Simulation summary

| Crystal | Space group | System | Functional | Remark | Result |
|---|---|---|---|---|---|
| (112̄0)-oriented Ni₃Si₄ surface | R3̄m | 7.2 Å thick | DFT-PBEsol | - | work function φ 5.03 eV |
| MgYSn2 | P4/mmm | - | r2SCAN+SOC | - | density of states within about 0.4 eV of the Fermi energy 0.461 states/eV per atom |
| Ba2OsH6 | Fm-3m | (111) surface, 4.6 Å film | N12-SX | - | calculated smallest valence-to-conduction band gap at the same k-point 1.766 eV |
| ZrSnS₄ | Pmc2₁ | atomically thin sheet, 1L | HLE17 | - | CBM depth below vacuum 7.51 eV |
| HfTiNbSi₆ | Imm2 | - | r2SCAN+SOC | doubtful: it includes the strain energy of another functional's geometry | formation enthalpy -0.34 eV/atom |
| (100)-oriented Rb₄OBr₂ surface | I4/mmm | 5.4 Å thick | PBEsol+D3 | doubtful: it includes the strain energy of another functional's geometry | surface energy per unit area 0.27 J/m2 |
| LaIr2Ge2 | P4/nmm | - | DFT-r2SCAN | - | density of states within about 0.4 eV of the Fermi energy 0.501 states/eV per atom |
| TiSn₃S₂Se₆ | Cm | atomically thin sheet, 2L | HSE06+D3 | - | calculated smallest valence-to-conduction band gap at the same k-point 1.391 eV |
| natrochalcite-type NaH₃Co₂Mo₂O₁₀ | - | Ga substituting for Co (Ga_{Co}), on 1 of 4 sublattice sites | PBE0-1/3 | - | net spin magnetisation per cell 8 Bohr magnetons; maximum spin magnetic moment on a single atom 2.737 Bohr magnetons |
| CsZn₄P₂As | P4/mmm | neutral P vacancy defect (v_{P}), supercell size: 32 atoms, reference: pure elements | MS0 | doubtful: it includes the strain energy of another functional's geometry | ΔE_f 2.06 eV |
| IrRhPd | P-3m1 | (0001) surface, 13.3 Å film | DFT-HSE06 | doubtful: it includes the strain energy of another functional's geometry | surface energy per unit area 1.29 J/m2 |
| ordered W₁.₅Mo₁.₅Al | Pmm2 | Si substituting for Al (Si_{Al}) (site 1 of 2), on 1 of 8 sublattice sites | DFT-r2SCAN | - | a 4.918 angstrom; cell length b 4.983 angstrom; unit cell dimension c 4.955 angstrom; average distance from the impurity site to the 12 nearest atoms 2.752 angstrom; relative variation of the volume per atom -0.451 % |
| Sn3Se2S4 | - | sheet | TPSS | - | CBM depth below vacuum 5.18 eV |
| (100)-oriented YIr₂GaSi surface | P4/nmm | 10.2 Å thick | DFT-HSE06 | - | density of states within about 0.2 eV of the Fermi energy 0.469 states/eV per atom |
| Ag₃Al | C2/m | - | r2SCAN+SOC | - | density of states within about 0.2 eV of the Fermi energy 0.259 states/eV per atom |
| BaPbTiSnO₆ | Pmmm | - | DFT-PBEsol | - | formation enthalpy -2.31 eV/atom |
| PdGaO2 | R-3m | (11-20) surface, 4.4 Å film | DFT-r2SCAN | - | average distance from each atom to its closest neighbor 1.901 angstrom; slab thickness between the outermost nuclei 2.976 angstrom; closest atom–atom distance 1.827 angstrom |
| Si3Te4 | C2/m | - | DFT (LDA) | doubtful: it includes the strain energy of another functional's geometry | formation enthalpy 0.09 eV/atom |
| TaCrGaC | P-3m1 | (11-20) surface, 4.5 Å film | DFT-r2SCAN | doubtful: the cell's symmetry or starting geometry may have kept it from a lower structure | magnetic moment per atom 0.19 μB per atom |
| Mg2Cd3Te5 | I-4m2 | (100) surface, 4.6 Å film | PBEsol+D3(BJ) | - | CBM depth below vacuum 3.12 eV |
| InGaAl₆N₈ | P3m1 | Si substituting for Al (Si_{Al}) (site 5 of 6), 16.7% Si doping | DSH | doubtful | calculated largest eigenvalue gap in the neighborhood of the Fermi level 1.019 eV; net spin magnetisation per cell 0.360 Bohr magnetons; maximum spin magnetic moment on a single atom 0.074 Bohr magnetons |
| (010)-oriented In₂GaAl₂As₅ surface | Imm2 | 8.3 Å thick | DFT-PBEsol | - | surface energy per unit area 0.66 J/m2 |
| VCrMnGe | F4̄3m | neutral Cr on the vanadium site (Cr_{V}), 32-site supercell | PBEsol+DMFT | - | highest long-lived on-site d-electron moment in the paramagnetic (PM) phase 0.837 Bohr magnetons; largest instantaneous d-electron local moment 2.151 Bohr magnetons |
| Hf₃TiBi₂P₂ | P3m1 | - | r2SCAN+SOC | - | density of states within about 0.4 eV of the Fermi energy 0.326 states/eV per atom |